Q: What does rVV10 give for a neutral W vacancy (site 1 of 2) in WMoTe4 (Pm) (24-atom cell)?
A: The mean outward relaxation of the nearest neighbours around the defect is 0.047 Å and the max. displacement of host atoms is 0.770 Å.

Task: estimate the PBE result for neutral V_Na in triclinic Al2As3K4Na2P (#1) (periodic cell with 24 atoms).
Answer: mean outward relaxation of the nearest neighbours around the defect -0.077 Å and max. displacement of host atoms 0.300 Å

Task: estimate the PBEsol result for neutral V_N (site 4 of 4) in monoclinic N8NbTi7 (#12) (periodic cell with 32 atoms).
Answer: mean outward relaxation of the nearest neighbours around the defect 0.043 Å and max. displacement of host atoms 0.072 Å

Task: estimate the PBE+D3(BJ) result for neutral V_Ta (site 3 of 3) in orthorhombic NbS8Ta3 (#25) (periodic cell with 24 atoms).
Answer: mean outward relaxation of the nearest neighbours around the defect 0.019 Å and max. displacement of host atoms 0.079 Å

Q: What does PBEsol give for neutral Si_C (site 5 of 6) in trigonal C6Si5Sn (#156) (periodic cell with 48 atoms)?
A: The mean outward relaxation of the nearest neighbours around the defect is 0.226 Å and the max. displacement of host atoms is 0.302 Å.

Task: estimate the PBEsol result for neutral Ru_Al in tetragonal Al2Ru (#139) ((001)-oriented, in-plane biaxial strain of -0.5%, supercell size 27 atoms).
Answer: mean outward relaxation of the nearest neighbours around the defect -0.009 Å and max. displacement of host atoms 0.288 Å

Q: What does PBEsol give for neutral Ge_Si (site 1 of 2) in rhombohedral CaGe2MgSi2 (#160) (periodic cell with 24 atoms)?
A: The mean outward relaxation of the nearest neighbours around the defect is 0.027 Å and the max. displacement of host atoms is 0.070 Å.

Q: What does PBE give for neutral V_Zn in trigonal MgO2Zn (#156) (periodic cell with 36 atoms)?
A: The mean outward relaxation of the nearest neighbours around the defect is 0.246 Å and the max. displacement of host atoms is 0.362 Å.

Task: estimate the r2SCAN result for neutral In_Ga (site 1 of 2) in monoclinic Ga3In2Sb5 (#5) (periodic cell with 30 atoms).
Answer: mean outward relaxation of the nearest neighbours around the defect 0.135 Å and max. displacement of host atoms 0.142 Å

Q: What does PBEsol give for neutral In_As in tetragonal AsIn2P (#122) (periodic cell with 32 atoms)?
A: The mean outward relaxation of the nearest neighbours around the defect is 0.135 Å and the max. displacement of host atoms is 0.136 Å.

Task: estimate the PBE+D3(BJ) result for neutral V_Ta in trigonal S4TaW (#164) (periodic cell with 48 atoms).
Answer: mean outward relaxation of the nearest neighbours around the defect 0.023 Å and max. displacement of host atoms 0.069 Å

Task: estimate the PBE result for a neutral Al-on-Sc antisite in Sc2AlN3 (I4/mmm) (30-atom cell).
Answer: mean outward relaxation of the nearest neighbours around the defect -0.070 Å and max. displacement of host atoms 0.082 Å

Task: estimate the PBEsol result for a neutral Si vacancy in Ge3Si (R-3m) (32-atom cell).
Answer: mean outward relaxation of the nearest neighbours around the defect -0.542 Å and max. displacement of host atoms 2.023 Å

Task: estimate the PBEsol result for a neutral N vacancy (next to 3 Si) in HfSi5N8 (I-4) (28-atom cell).
Answer: mean outward relaxation of the nearest neighbours around the defect -0.011 Å and max. displacement of host atoms 0.186 Å

Q: What does PBEsol give for neutral V_Co in tetragonal As2CoKMn (#119) (periodic cell with 25 atoms) (remark: doubtful)?
A: The mean outward relaxation of the nearest neighbours around the defect is -0.058 Å and the max. displacement of host atoms is 0.082 Å.

Task: estimate the PBE+D3(BJ) result for neutral V_Pt (site 2 of 3) in trigonal Pt3S2Se4 (#156) (periodic cell with 36 atoms).
Answer: mean outward relaxation of the nearest neighbours around the defect 0.099 Å and max. displacement of host atoms 0.172 Å

Q: What does r2SCAN give for neutral Sb_In (next to 1 As and 3 Sb) in trigonal AsIn2Sb (#156) (periodic cell with 36 atoms)?
A: The mean outward relaxation of the nearest neighbours around the defect is 0.126 Å and the max. displacement of host atoms is 0.264 Å.

Task: estimate the PBE result for neutral v_V in rhombohedral BaNb2O11V2 (#166) (periodic cell with 32 atoms).
Answer: mean outward relaxation of the nearest neighbours around the defect 0.320 Å and max. displacement of host atoms 0.504 Å

Q: What does r2SCAN+D3(BJ) give for neutral V_In (site 2 of 2) in rhombohedral indium(II) selenide (periodic cell with 28 atoms)?
A: The mean outward relaxation of the nearest neighbours around the defect is -0.758 Å and the max. displacement of host atoms is 1.340 Å.

Task: estimate the r2SCAN result for neutral V_Al (site 1 of 2) in orthorhombic Al2InN3 (#36) (periodic cell with 24 atoms).
Answer: mean outward relaxation of the nearest neighbours around the defect 0.242 Å and max. displacement of host atoms 0.269 Å

Q: What does PBEsol give for neutral Sb_In in trigonal As2Ga2InSb (#156) (periodic cell with 24 atoms)?
A: The mean outward relaxation of the nearest neighbours around the defect is 0.116 Å and the max. displacement of host atoms is 0.160 Å.

Task: estimate the PBE result for neutral V_Mo in hexagonal AgC2KMo2 (#187) (periodic cell with 24 atoms).
Answer: mean outward relaxation of the nearest neighbours around the defect 0.185 Å and max. displacement of host atoms 0.197 Å

Task: estimate the PBEsol result for neutral V_Hf in tetragonal Hf2N3Ti (#139) (periodic cell with 30 atoms).
Answer: mean outward relaxation of the nearest neighbours around the defect 0.086 Å and max. displacement of host atoms 0.138 Å

Task: estimate the PBEsol result for a neutral Ga vacancy in zinc-blende GaSb (F-43m) (32-atom cell).
Answer: mean outward relaxation of the nearest neighbours around the defect -0.383 Å and max. displacement of host atoms 0.383 Å

Q: What does PBE give for a neutral Si-on-C antisite in Si7C (P-43m) (32-atom cell)?
A: The mean outward relaxation of the nearest neighbours around the defect is 0.357 Å and the max. displacement of host atoms is 0.357 Å.

Q: What does PBE give for neutral V_W in tetragonal GeSiW (#107) ((001)-oriented, in-plane biaxial strain of -1%, supercell size 27 atoms)?
A: The mean outward relaxation of the nearest neighbours around the defect is -0.030 Å and the max. displacement of host atoms is 0.104 Å.

Task: estimate the PBEsol result for neutral V_Rh in cubic dirhodium phosphide (#225) (periodic cell with 24 atoms).
Answer: mean outward relaxation of the nearest neighbours around the defect 0.021 Å and max. displacement of host atoms 0.078 Å

Q: What does PBE give for a neutral Ir vacancy in Li2IrOsO6 (R-3) (40-atom cell)?
A: The mean outward relaxation of the nearest neighbours around the defect is 0.159 Å and the max. displacement of host atoms is 1.255 Å.

Q: What does LDA give for neutral V_Si (site 1 of 2) in tetragonal GeN8Si5 (#82) (periodic cell with 28 atoms)?
A: The mean outward relaxation of the nearest neighbours around the defect is 0.190 Å and the max. displacement of host atoms is 0.234 Å.

Task: estimate the r2SCAN result for a neutral Sc-on-Hg antisite (site 1 of 2) in ZrScHg6 (P-6m2) (24-atom cell).
Answer: mean outward relaxation of the nearest neighbours around the defect -0.019 Å and max. displacement of host atoms 0.205 Å

Q: What does r2SCAN give for neutral Hf_Ba (site 2 of 2) in tetragonal Ba3HfO9Pb2 (#123) (periodic cell with 30 atoms)?
A: The mean outward relaxation of the nearest neighbours around the defect is -0.327 Å and the max. displacement of host atoms is 0.501 Å.

Task: estimate the PBE result for neutral V_Si (next to 1 Ge and 3 Si) in trigonal GeSi3 (#156) ((0001)-oriented, in-plane biaxial strain of -1.5%, supercell size 36 atoms).
Answer: mean outward relaxation of the nearest neighbours around the defect -0.205 Å and max. displacement of host atoms 0.421 Å